First-principles data

formula, symmetry, theory, formation energy [eV per atom]
TiNbCN, Pmm2, r2SCAN meta-GGA, -0.8
MoGeSi, I4mm, PET-OMAD-S (machine-learned potential), -0.4